Crystal & System & Method & Remark & Overall reaction energy per atom removed [eV] \\
\hline
adsorbate-free α-Al₂O₃(0001) & reaction Al* + 3 Hdmae(g) → Al vacancy holding 3 H + Al(dmae)3(g) (dmae = 2-dimethylaminoethoxide) at a top Al atom (originally bonded to 3 O), surface unit cell of 1.37 nm² & ωB97M-V//r²SCAN+rVV10 & r2SCAN+rVV10 missed its lab check on which materials etch & -2.17 \\
β-ZrF₄ (100) facet & reaction Zr* + 4 F* + 2 Hacac(g) → Zr vacancy + ZrF2(acac)2(g) + 2 HF(g) at a top Zr atom (originally bonded to 6 F), surface unit cell of 1.54 nm² & r²SCAN+rVV10 & this method missed its lab check on which materials etch & 3.02 \\
amorphous HfO₂ surface with an F coverage of 6.7 nm⁻² & reaction Hf* + 4 F* + HI(g) → Hf vacancy + HfF3I(g) + HF(g) at a top Hf atom (originally bonded to 5 F and 1 O), surface unit cell of 1.19 nm² & RPBE//r²SCAN+rVV10 & r2SCAN+rVV10 missed its lab check on which materials etch; one patch of a glass that a learned potential made; the surface is metastable, as it has a lower form & 1.87 \\
five-coordinate site of α-AlF₃(011̄2) & reaction Al* + 3 F* + 3 Hacac(g) → Al vacancy + Al(acac)3(g) + 3 HF(g) at a top Al atom (originally bonded to 5 F), surface unit cell of 1.92 nm² & r²SCAN+rVV10 & this method missed its lab check on which materials etch & 4.48 \\
LaF3(0001) & reaction La* + 3 F* + CH3COOH(g) → La vacancy + LaF2(CH3COO)(g) + HF(g) at a top La atom (originally bonded to 9 F), 1.33 nm² cell & ωB97M-V//r²SCAN+rVV10 & r2SCAN+rVV10 missed its lab check on which materials etch & 6.24 \\
clean In₂O₃(111) surface of the bixbyite phase & reaction In* + 3 CF3COOH(g) → In vacancy holding 3 H + In(CF3COO)3(g) at a top In atom (originally bonded to 5 O), surface unit cell of 1.78 nm² & rev-vdW-DF2//r²SCAN+rVV10 & r2SCAN+rVV10 missed its lab check on which materials etch & -0.65 \\
surface-fluorinated monoclinic ZrO₂(1̄11) (F coverage: 18.0 atoms/nm²) & reaction Zr* + 4 F* + 2 Ga(NMe2)3(g) → Zr vacancy + ZrF2(NMe2)2(g) + 2 GaF(NMe2)2(g) at a top Zr atom (originally bonded to already come out onto the surface, 6.4 Å from its site, and has 6 F), 1.33 nm² supercell with the surface rebuilt & r²SCAN+rVV10 & this method missed its lab check on which materials etch; the surface has many rebuilt forms, and lower ones may exist; the surface is metastable, as it has a lower form & 3.38 \\